Computed values

| Formula | Space group | Method | Remark | Mixing enthalpy with respect to Cmmm YSc$_{3}$N$_{4}$ and Cmmm YAl$_{3}$N$_{4}$ [meV/atom] |
|---|---|---|---|---|
| YSc$_{2}$AlN$_{4}$ | P2/m | PBEsol | doubtful: the cell and its end members may not have kept one structure | 74.50 |
| YScAl$_{2}$N$_{4}$ | Cmmm | SevenNet-l3i5 (machine-learned potential) | doubtful: the cell and its end members may not have kept one structure | 159.8 |